First-principles data

Calculations on one CH4 molecule on free-standing graphene with a six-atom pore (one ring) (bound by physisorption) with RPBE-D3(0) on r2SCAN+rVV10 geometries (remark: the molecule can also react with the sheet) yield a m_opp,max within the PAW sphere of 0.53 μ_B and a largest on-site moment in the PAW sphere, magnitude of 0.53 μ_B.
Calculations on one He atom on free-standing pristine monolayer 1H-MoSe2 (at the transition state for passing through) with HSE06-D3(BJ) on r2SCAN+rVV10 geometries yield a m_opp,max within the PAW sphere of 0.75 μ_B, a largest on-site moment in the PAW sphere, magnitude of 0.75 μ_B and a calculated electronic bandgap at the Gamma point (periodic sheet, 81 atoms) of 1.42 eV.